Simulation summary

Crystal	Space group	Functional	Result
barium gallium silicide Ba5GaSi2	#140	r²SCAN	5p orbital population per Ba atom (occupied states) 6.0; occupied Ba 5p band centre relative to E_F -14.19 eV; 4s orbital population per Ga atom (occupied states) 1.7; occupied Ga 4s band centre relative to E_F -5.41 eV; 4p orbital population per Ga atom (occupied states) 3.2; occupied Ga 4p band centre relative to E_F -0.79 eV
Li3Pd2Ga3	R3m	r²SCAN	ε_1 at 633 nm -10; imaginary permittivity ε″ at 633 nm 5.7